Simulation summary

Task: estimate the HISS result for nickel on the silicon site (NiSi) in β-silicon carbide (spin magnetic moments of 2 and 3 μB in charge states 0 and -1, respectively) (remark: such values missed their lab check).
Answer: emission FWHM at 0 K for electron capture in charge state 0 0.36 eV and PL FWHM (0 K, hole capture, initial charge -1) 0.35 eV

Q: What does HISS give for lithium on the hafnium site (LiHf) in monoclinic hafnium dioxide (spin magnetic moments of 1 and 0 μB in charge states 0 and -1, respectively) (remark: such values missed their lab check)?
A: The emission FWHM at 0 K for electron capture in charge state 0 is 0.61 eV.

Q: What does HSE give for molybdenum on a lattice site (MoSi) in diamond cubic silicon (space group Fd-3m) (spin magnetic moments of 2 and 1 μB in charge states 0 and -1, respectively) (remark: such values missed their lab check)?
A: The PL FWHM (0 K, hole capture, initial charge -1) is 0.11 eV.

Task: estimate the r²SCAN result for Sr on Ga's site in wurtzite GaN (space group P63mc) (net spin 1 μB at charge 0 and 0 μB at charge -1) (remark: such values missed their lab check).
Answer: emission FWHM at 0 K for electron capture in charge state 0 0.35 eV

Q: What does r²SCAN give for phosphorus on the aluminum site (PAl) in alpha-aluminium oxide (spin magnetic moments of 1 and 0 μB in charge states -1 and -2, respectively) (remark: such values missed their lab check)?
A: The PL FWHM (0 K, hole capture, initial charge -2) is 0.62 eV.

Q: What does HSE give for gold on the silicon site (AuSi) in quartz (silicon dioxide) (space group P3221) (spin magnetic moments of 1 and 0 μB in charge states 0 and -1, respectively) (remark: such values missed their lab check)?
A: The emission FWHM at 0 K for electron capture in charge state 0 is 0.58 eV.

Q: What does r²SCAN give for interstitial iron (Fe_i) in beta-silicon nitride (spin magnetic moments of 3 and 2 μB in charge states +1 and 0, respectively) (remark: such values missed their lab check)?
A: The emission FWHM at 0 K for electron capture in charge state +1 is 0.50 eV and the PL FWHM (0 K, hole capture, initial charge 0) is 0.53 eV.